When the initial uptake of tetrakis(dimethylamido)hafnium after the inhibitor aniline (100 Pa; a full layer wherever it stays) on pristine W(110) against a β-Si₃N₄(0001) surface carrying 6.0 OH and 6.0 NH groups per nm² (p_precursor = 10 Pa) is calculated with transition-state theory on optB88-vdW//r2SCAN+rVV10 (no better than guessing on published processes) (remark: r2SCAN+rVV10 missed its lab check on sticking probabilities; first steps on ideal surfaces, not a film's selectivity; the slab has a lower form; this approach missed its lab check on selectivity; uptake on W(110) is rough), the decimal log of the ratio of uptake rates on W(110) and on OH-terminated Si₃N₄ at 150 °C is -4.1, the decimal log of the ratio of uptake rates on W(110) and on OH-terminated Si₃N₄ at 250 °C is -5.4 and the decimal log of the ratio of uptake rates on W(110) and on OH-terminated Si₃N₄ at 350 °C is -6.2.